Cd<sub>2</sub>MgZn<sub>3</sub>O<sub>6</sub> (space group Cm)
functional: RPBE
volume: 14.3 Å³/atom

Zr2N (space group P42/mnm), neutral O interstitial, 24-atom cell, Zr-rich
functional: DFT-PBEsol
formation enthalpy: -4.67 eV